Calculated properties

orthorhombic V2WSi6 in C222, No. 21 by HSE06 → calculated bandgap 0.00 eV
Cu3V2O8 in P21/c, Si substituting for V, 1 in 4 by SOGGA11 (remark: not the ground state; doubtful: it includes the strain energy of another functional's geometry) → energy of substitution 0.90 eV